DFT results

1. AuHO₂ (space group Pmn2₁, #31): MACE-MPA-0 (machine-learned potential) ΔHf -0.4 eV per atom
2. BiSbSeTe2 (space group R3m), sheet, 1 layer: PET-OMAD-S+D3(BJ) (machine-learned potential) ΔHf -0.1 eV per atom
3. Sn₂Co₂Th (space group P4/nmm, #129): SevenNet-l3i5 (machine-learned potential) ΔHf -0.4 eV per atom
4. Ta₃CoS₆ (space group P6₃22, #182): GGA-PBE (remark: doubtful: it includes the strain energy of another functional's geometry) ΔHf -1.0 eV per atom
5. SnGeS₂Se₂ (space group P2/m, #10), two-dimensional crystal, 1 monolayer: PBEsol+SOC (remark: doubtful: it includes the strain energy of another functional's geometry) ΔHf -0.3 eV per atom
6. Mo₃Se₂S₄ (space group P1, #1): SevenNet-l3i5+D3(BJ) (machine-learned potential) ΔHf -0.9 eV per atom
7. TaHfTe₄ (space group P2/m, #10), two-dimensional crystal, 1 monolayer: PET-MAD-S 1.6 (machine-learned potential) (remark: doubtful: it includes the strain energy of another functional's geometry) ΔHf -0.6 eV per atom
8. ScLiTe₂ (space group R3m, #160): r²SCAN (remark: doubtful: it includes the strain energy of another functional's geometry) ΔHf -1.1 eV per atom
9. ordered HfS₁.₂₅Se₀.₇₅ (space group Cm, #8), two-dimensional crystal, 1 monolayer: MACE-MPA-0+D3(BJ) (machine-learned potential) ΔHf -1.5 eV per atom
10. TiHfN (space group Cmmm, #65): MACE-MPA-0 (machine-learned potential) ΔHf -1.3 eV per atom
11. MgZnO2 (space group P3m1): GGA-PBEsol ΔHf -2.1 eV per atom
12. ordered Al₀.₇₅In₀.₂₅As (space group P4̄3m, #215): PET-OMAD-S (machine-learned potential) ΔHf -0.4 eV per atom
13. ZnCdSiGeO6 (space group R3): GGA-PBEsol ΔHf -1.8 eV per atom
14. W3MoSe4Te2S2 (space group Pm): PBE+D3(BJ) ΔHf -0.6 eV per atom
15. Au₂Ag (space group Immm, #71): GGA-PBEsol ΔHf -0.1 eV per atom
16. Nb₂ZrHf₂S₁₀ (space group Cm, #8), two-dimensional crystal, 1 monolayer: r²SCAN+D3(BJ) ΔHf -1.5 eV per atom